DFT results

* Mg3Zn3S4Se2 (R3), 1 + 1 superlattice: DFT (PBE) (remark: doubtful: it includes the strain energy of another functional's geometry) formation energy -1.0 eV/atom